Simulation summary

Compound; Symmetry; Case; Functional; Calculated E_g [eV]
CaMgS2; P4/mmm, No. 123; at the lattice parameters of SrMgS2; GGA-PBEsol; 1.8